Compound, Space group, Case, Method, Remark, Result
Bi₂RuSc₃Y₃, No. 157, "substitutional Pb on the Bi site, 1 in 6", r2SCAN+SOC, "doubtful: the average over energy may be far from the value at the Fermi level itself, and can even change the other way", density of electronic states g(E) within roughly 0.4 eV on either side of the Fermi level 0.855 states/eV per atom
Ca2Pd4Ge3Si, C222, "Hf substituting for Ca, 1 in 6", BEEF-vdW, -, density of electronic states g(E) within roughly 0.4 eV on either side of the Fermi level 0.473 states/eV per atom
NbSe2, P63/mmc, -, GFN1-xTB (tight binding), doubtful: it relaxed to a cell whose proportions differ from the given one's by over 8%, density of electronic states g(E) within roughly 0.4 eV on either side of the Fermi level 1.008 states/eV per atom
Co₂Pt₂SiGe, No. 99, -, DFT-PBEsol, -, density of electronic states g(E) within roughly 0.4 eV on either side of the Fermi level 0.935 states/eV per atom; spin polarization near EF -4.93 %; polycrystalline shear modulus in the Voigt-Reuss-Hill approximation 51.34 GPa; Young's modulus (Voigt–Reuss–Hill average) 143.3 GPa; C11 289.9 GPa; C12 180.3 GPa
Y8BTe4S3, R-3m, -, DFT-r2SCAN, -, density of electronic states g(E) within roughly 0.4 eV on either side of the Fermi level 0.317 states/eV per atom
PdV₄Ta, No. 65, -, DFT-PBEsol, -, density of electronic states g(E) within roughly 0.4 eV on either side of the Fermi level 0.980 states/eV per atom; mixing enthalpy with respect to Cmmm V₅Pd and Cmmm Ta₅Pd 24.13 meV atom⁻¹
Bi₂AgPtO₆, No. 146, "neutral Ag-on-Bi antisite (site 2 of 2), 30-atom cell", HSEsol, "doubtful: the average over energy may be far from the value at the Fermi level itself, and can even change the other way", density of electronic states g(E) within roughly 0.4 eV on either side of the Fermi level 0.114 states/eV per atom
SnHgCu₂Se₂Te₂, No. 5, "substitutional In on the Sn site, 25% In", DFT (LDA), -, density of electronic states g(E) within roughly 0.4 eV on either side of the Fermi level 0.295 states/eV per atom
CuPd₃Ba₄, No. 25, "substitutional Au on the Pd site (site 1 of 3), 1 in 12", BEEF-vdW, -, density of electronic states g(E) within roughly 0.4 eV on either side of the Fermi level 0.534 states/eV per atom
AgCuPt₃W, No. 139, -, revTPSS, -, density of electronic states g(E) within roughly 0.4 eV on either side of the Fermi level 0.627 states/eV per atom; mixing enthalpy with respect to P4/mmm WPt₃Cu₂ and P4/mmm WPt₃Ag₂ 31.72 meV atom⁻¹
Zn₄Ni₃, No. 176, "neutral C in an interstitial position, 28-atom cell", DFT-r2SCAN, -, density of electronic states g(E) within roughly 0.4 eV on either side of the Fermi level 0.457 states/eV per atom
CdI2-type HfTe₂, -, "neutral Hf vacancy defect, 27-atom cell", r2SCAN+D3(BJ), -, density of electronic states g(E) within roughly 0.4 eV on either side of the Fermi level 0.363 states/eV per atom
Ag₅Au₅Ba₂, No. 47, -, DFT-PBEsol, -, density of electronic states g(E) within roughly 0.4 eV on either side of the Fermi level 0.398 states/eV per atom
Cu₂RhBa, No. 160, "substitutional Cs on the Ba site, 1 in 8", vdW-DF3-opt2, -, density of electronic states g(E) within roughly 0.4 eV on either side of the Fermi level 0.564 states/eV per atom
Cr₄WSc, No. 216, "neutral Cr vacancy defect, 24-atom cell", r2SCAN+rVV10, -, density of electronic states g(E) within roughly 0.4 eV on either side of the Fermi level 0.754 states/eV per atom
AlIn₂, No. 70, -, r2SCAN+D3(BJ)-ATM+SOC, -, density of electronic states g(E) within roughly 0.4 eV on either side of the Fermi level 0.423 states/eV per atom
ZrIBr₂, No. 40, -, DFT (LDA), -, density of electronic states g(E) within roughly 0.4 eV on either side of the Fermi level 0.563 states/eV per atom
SnGe, Cm, "Bi substituting for Ge (next to 2 Ge and 2 Sn), 1 in 18", PBEsol+D3(BJ), -, density of electronic states g(E) within roughly 0.4 eV on either side of the Fermi level 0.157 states/eV per atom
ThBrCl, No. 11, -, optB86b-vdW, -, density of electronic states g(E) within roughly 0.4 eV on either side of the Fermi level 0.474 states/eV per atom
Pd₉Ta₂Mg, No. 123, "neutral Ta vacancy defect, 24-atom cell", MS-PBEl, -, density of electronic states g(E) within roughly 0.4 eV on either side of the Fermi level 0.639 states/eV per atom
AgMo₇, No. 123, "neutral Mo vacancy defect (site 1 of 3), 32-atom cell", DFT-r2SCAN, -, density of electronic states g(E) within roughly 0.4 eV on either side of the Fermi level 0.789 states/eV per atom
Ca3Mg8La, R3m, -, HISS, -, density of electronic states g(E) within roughly 0.4 eV on either side of the Fermi level 0.576 states/eV per atom
Al₂Ni₃Ca, No. 191, -, r2SCAN+rVV10, -, density of electronic states g(E) within roughly 0.4 eV on either side of the Fermi level 0.418 states/eV per atom
PdCaAs₂, No. 11, -, HISS, -, density of electronic states g(E) within roughly 0.4 eV on either side of the Fermi level 0.275 states/eV per atom